trigonal W2Nb2CN3 [P3m1] by r2SCAN meta-GGA → density 11.95 g/cm³, mean distance to the nearest neighbour 2.173 Å, lattice constant a 2.893 Å, lattice constant c 11.65 Å, mean distance from the W site to its 6 nearest neighbours 2.145 Å